According to r²SCAN, monoclinic Ni₂Pd₆Pt (C2/m) has an average Bader volume of Ni of 10.9 Å³, an average Bader volume of Pd of 14.8 Å³ and an average Bader volume of Pt of 17.0 Å³. According to r2SCAN+rVV10, C14H12F2O8Zn (C2/c) has an average Bader volume of Zn of 10.7 Å³, an average Bader volume of H of 3.7 Å³, an average Bader volume of C of 9.1 Å³, an average Bader volume of O of 16.1 Å³ and an average Bader volume of F of 16.0 Å³. At the r²SCAN level, rhombohedral Ba₄Nb₂WO₁₂ (R3m) shows an average Bader volume of Ba of 21.7 Å³, an average Bader volume of Nb of 9.2 Å³, an average Bader volume of W of 8.9 Å³ and an average Bader volume of O of 13.2 Å³. According to r2SCAN+U, MnInO3 (P63/mmc) has an average Bader volume of Mn of 8.9 Å³, an average Bader volume of In of 11.6 Å³ and an average Bader volume of O of 12.6 Å³. According to r²SCAN, ZrPt2Cu2 (C2/m) has an average Bader volume of Zr of 12.2 Å³, an average Bader volume of Pt of 19.2 Å³ and an average Bader volume of Cu of 12.1 Å³. At the r²SCAN level, SrAg4In2Al (R-3m) shows an average Bader volume of Sr of 21.2 Å³, an average Bader volume of Ag of 24.1 Å³, an average Bader volume of In of 24.6 Å³ and an average Bader volume of Al of 11.6 Å³. According to r²SCAN, trigonal CaAgZn₂Ga₂ (P-3m1) has an average Bader volume of Ca of 14.7 Å³, an average Bader volume of Ag of 19.1 Å³, an average Bader volume of Zn of 18.0 Å³ and an average Bader volume of Ga of 21.7 Å³. At the r²SCAN level, tetragonal HoFe₂Ge₂ (I4/mmm) shows an average Bader volume of Ho of 15.9 Å³, an average Bader volume of Fe of 13.5 Å³ and an average Bader volume of Ge of 19.8 Å³. According to r2SCAN+rVV10, monoclinic C₃H₅BrN₂O (P2₁/c) has an average Bader volume of C of 10.4 Å³, an average Bader volume of H of 4.4 Å³, an average Bader volume of O of 15.4 Å³, an average Bader volume of N of 11.4 Å³ and an average Bader volume of Br of 40.0 Å³. At the r²SCAN level, Ba2Sr2Au3 (I213) shows an average Bader volume of Ba of 29.9 Å³, an average Bader volume of Sr of 22.6 Å³ and an average Bader volume of Au of 44.9 Å³. According to r²SCAN, cubic AgMn₄S₈ (F-43m) has an average Bader volume of Ag of 20.3 Å³, an average Bader volume of Mn of 9.5 Å³ and an average Bader volume of S of 23.7 Å³. At the r2SCAN+rVV10 level, monoclinic BaAsN (C2/m) shows an average Bader volume of Ba of 29.3 Å³, an average Bader volume of As of 32.8 Å³ and an average Bader volume of N of 18.5 Å³. At the r²SCAN level, tetragonal TiTaMnRu (P4mm) shows an average Bader volume of Ti of 9.5 Å³, an average Bader volume of Ta of 13.9 Å³, an average Bader volume of Mn of 14.8 Å³ and an average Bader volume of Ru of 19.0 Å³. According to r2SCAN+rVV10, cubic Cs₃BiSe₃ (P2₁3) has an average Bader volume of Cs of 39.8 Å³, an average Bader volume of Bi of 37.5 Å³ and an average Bader volume of Se of 44.8 Å³. According to r²SCAN, TiVS3 (P21/m) has an average Bader volume of Ti of 9.3 Å³, an average Bader volume of V of 9.6 Å³ and an average Bader volume of S of 23.0 Å³. At the r2SCAN+rVV10 level, monoclinic LaBiS₃ (P2₁/m) shows an average Bader volume of La of 20.7 Å³, an average Bader volume of Bi of 21.8 Å³ and an average Bader volume of S of 27.1 Å³.